Calculated properties

Compound; Symmetry; System; Functional; Result
cubic TiRuTe; F-43m, cubic; cell parameters taken from TiFeTe; GGA-PBEsol; static dielectric constant 26.3
trigonal Ga2Al2N3P; P3m1, trigonal; under biaxial strain of +0.8% in the (0001) plane; GGA-PBEsol; lowest zone-centre optic mode frequency (negative when imaginary) 71.79 1/cm
rhombohedral Sc2Bi3Sb3S12; R3, rhombohedral; -; GGA-PBEsol; "mean electronic dielectric constant ε∞ 11.25; directionally averaged long-wavelength refractive index 3.354"
orthorhombic TaNbNi; Ima2, orthorhombic; -; RPA@r2SCAN; heat of formation -0.18 eV/atom